Q: What does binary-encounter-Bethe (BEB) theory on G0W0 levels//ωB97X-D3(BJ) give for gaseous RuF5 (name: ruthenium pentafluoride) (remark: not checked against measurements)?
A: The total electron-impact ionization cross section at 15 eV is 0.0840 Å², the total electron-impact ionization cross section at 20 eV is 1.43 Å², the total electron-impact ionization cross section at 30 eV is 4.59 Å², the total electron-impact ionization cross section at 50 eV is 8.00 Å², the total electron-impact ionization cross section at 70 eV is 9.50 Å² and the total electron-impact ionization cross section at 100 eV is 10.3 Å².

Task: estimate the binary-encounter-Bethe (BEB) theory on G0W0 levels//ωB97X-D3(BJ) result for gaseous W(CF3)F5 (name: pentafluoro(trifluoromethyl)tungsten) (remark: not checked against measurements).
Answer: total electron-impact ionization cross section at 15 eV 0.121 Å², total electron-impact ionization cross section at 20 eV 1.63 Å², total electron-impact ionization cross section at 30 eV 6.04 Å², total electron-impact ionization cross section at 50 eV 11.0 Å², total electron-impact ionization cross section at 70 eV 13.3 Å² and total electron-impact ionization cross section at 100 eV 14.5 Å²

Task: estimate the binary-encounter-Bethe (BEB) theory on G0W0 levels//ωB97X-D3(BJ) result for gaseous S2F10 (name: disulfur decafluoride) (remark: not checked against measurements).
Answer: total electron-impact ionization cross section at 15 eV 0.0541 Å², total electron-impact ionization cross section at 20 eV 1.41 Å², total electron-impact ionization cross section at 30 eV 6.13 Å², total electron-impact ionization cross section at 50 eV 12.0 Å², total electron-impact ionization cross section at 70 eV 14.7 Å² and total electron-impact ionization cross section at 100 eV 16.1 Å²

Q: What does binary-encounter-Bethe (BEB) theory on G0W0 levels//ωB97X-D3(BJ) give for gaseous SiF3(OH) (name: trifluoro(hydroxy)silane) (remark: not checked against measurements)?
A: The total electron-impact ionization cross section at 15 eV is 0.0420 Å², the total electron-impact ionization cross section at 20 eV is 0.873 Å², the total electron-impact ionization cross section at 30 eV is 3.17 Å², the total electron-impact ionization cross section at 50 eV is 5.72 Å², the total electron-impact ionization cross section at 70 eV is 6.81 Å² and the total electron-impact ionization cross section at 100 eV is 7.30 Å².